Computed values

INT2 for Si–O bond cleavage in Si(OSiH3)2F-OSiH3 (SiO2 cluster model) by aqueous NH2O⁻, 3 further explicit waters, etchant at 1 mol/L, associative path; at this point: adduct by B3LYP-D4/C-PCM -> Si–O distance to the leaving group 1.760 Å
second transition state in the aqueous cleavage of the Si-O bond of C6H18O3Si3 (SMILES C[Si]1(C)O[Si](C)(C)[O:2][Si:1](C)(C)O1, between its mapped atoms) by acid hydrolysis with H3O⁺, 3 further explicit waters, etchant at 1 mol/L, associative path; at this point: Si-O breaks and H transfer by B3LYP-D4/C-PCM -> Si–O distance to the leaving group 2.256 Å, imaginary frequency magnitude 57 cm^-1
first intermediate in the aqueous cleavage of the Si-O bond of Si(NH2)3-OSiH3 (a cluster model of silicon oxynitride) by water, 3 further explicit waters, in pure water, associative path; at this point: adduct by B3LYP-D4/C-PCM -> Si–O distance to the leaving group 1.699 Å
the second transition state in the aqueous cleavage of the Si-O bond of Si(OSiH3)(OH)2-OSiH3 (a cluster model of SiO2) by acetic acid, 3 further explicit waters, etchant at 1 mol/L, associative path; at this point: H transfer by B3LYP-D4/C-PCM -> Si–O distance to the leaving group 1.808 Å, imaginary frequency magnitude 521 cm^-1